Calculated properties

4H-carborundum, As-H pair (As_{Si}–H_{i}), 4H polytype, charge +1, spin 1/2, on the quasi-cubic site of Si, about Cs symmetry, nucleus: C with 3 Si at 1.89 to 1.91 Å and 1 As at 1.92 Å, 1.92 Å from the atom with the most spin, mean of 2 alike | HSE06 (remark: this charge is never the stable one) | isotropic HFCC for ¹³C 14.8 MHz | axial component b of the carbon-13 hyperfine tensor (A∥ = a + 2b) 6.14 MHz | atomic spin population (Voronoi partitioning) 0.058 electrons | s-projected spin magnetization within the atom's PAW sphere 0.003 electrons | p-orbital spin population in the atom's PAW sphere 0.027 electrons
C (space group Fd-3m), vacancy of C next to a vacancy of C, charge +1, spin 1/2, about Cs symmetry, nucleus: C with 4 C at 1.54 to 1.56 Å, 2.43 Å from the atom with the most spin, mean of 2 alike, the higher in isotropic coupling's size of 2 such | PBEsol on HSE06 geometries (remark: may be spin-contaminated) | isotropic HFCC for ¹³C 14.0 MHz | axial component b of the carbon-13 hyperfine tensor (A∥ = a + 2b) 2.13 MHz | atomic spin population (Voronoi partitioning) 0.017 electrons